rev-vdW-DF2 run on hexagonal pentatitanium trisilicide finished: a-axis length = 7.443 Å, lattice parameter c = 5.099 Å; vs expt.: a = 7.448 Å (Mn5Si3 type)